Compound  Symmetry  Functional  Result
Ga2(SeO4)3  R-3, No. 148  a calculation of effective masses (r2SCAN on HSE06's structure, without spin-orbit coupling)  electron effective mass for density of states calculations 0.51 m_0; hole density-of-states effective mass 18.43 m_0; average hole effective mass 12.60 m_0; minimum CB to CB+1 separation ΔE_min around the CBM 1.80 eV; effective electron mass m_n* in the direction of lowest mass 0.51 m_0; maximum directional electron effective mass 0.52 m_0
Li2CdPO3N  Pmn21, No. 31  a calculation of effective masses (r2SCAN on HSE06's structure, without spin-orbit coupling)  electron effective mass for density of states calculations 0.43 m_0; hole density-of-states effective mass 15.79 m_0; average hole effective mass 7.39 m_0; minimum CB to CB+1 separation ΔE_min around the CBM 1.57 eV; effective electron mass m_n* in the direction of lowest mass 0.40 m_0; maximum directional electron effective mass 0.54 m_0
NiO2  Fd-3m, No. 227  r2SCAN+U+rVV10, without spin-orbit coupling, at 300 K  electron effective mass for density of states calculations 2.99 m_0; hole density-of-states effective mass 34.83 m_0
HgSe  Pnma, No. 62  r2SCAN+rVV10, without spin-orbit coupling, at 300 K  electron effective mass for density of states calculations 0.96 m_0; hole density-of-states effective mass 3.01 m_0
AlTeBr  Pbca, No. 61  a calculation of effective masses (r2SCAN on HSE06+D3's structure, without spin-orbit coupling)  electron effective mass for density of states calculations 2.15 m_0; hole density-of-states effective mass 4.88 m_0; average hole effective mass 2.25 m_0; minimum CB to CB+1 separation ΔE_min around the CBM 0.00 eV; effective electron mass m_n* in the direction of lowest mass 0.64 m_0; maximum directional electron effective mass 1.27 m_0
HgCd3As2Br2  P2/m, No. 10  r2SCAN+rVV10  electron effective mass for density of states calculations 0.19 m_0; hole density-of-states effective mass 0.98 m_0; minimum CB to CB+1 separation ΔE_min around the CBM 1.11 eV; effective electron mass m_n* in the direction of lowest mass 0.11 m_0; maximum directional electron effective mass 0.30 m_0; energy of the lowest opposite-spin conduction state above the conduction band minimum 0.00 eV
TmCrS3  P6322, No. 182  DFT (r2SCAN)  electron effective mass for density of states calculations 4.66 m_0; hole density-of-states effective mass 2.48 m_0; minimum CB to CB+1 separation ΔE_min around the CBM 0.28 eV; effective electron mass m_n* in the direction of lowest mass 1.02 m_0; maximum directional electron effective mass 2.76 m_0; energy of the lowest opposite-spin conduction state above the conduction band minimum 0.00 eV
PbHf3O8  P2  a calculation of effective masses (r2SCAN on HSE06's structure, without spin-orbit coupling)  electron effective mass for density of states calculations 2.07 m_0; hole density-of-states effective mass 8.03 m_0; average hole effective mass 4.18 m_0; minimum CB to CB+1 separation ΔE_min around the CBM 2.55 eV; effective electron mass m_n* in the direction of lowest mass 1.00 m_0; maximum directional electron effective mass 2.69 m_0